{"formula": "elementary step SiH₂N(CH₃)₂* + * → N(CH₃)₂* + SiH₂* on Si-terminated TiSi₂(111) in the C54 phase", "xc": "harmonic transition-state theory on rev-vdW-DF2", "remark": "this method missed its lab check on barriers", "log10 of the forward rate constant in s⁻¹ (200 °C)": 6.8, "log10 of the forward rate constant in s⁻¹ (300 °C)": 8.0, "log10 of the forward rate constant in s⁻¹ (400 °C)": 8.9, "log10 of the backward rate constant in s⁻¹ (300 °C, per site at unit coverages)": 9.9}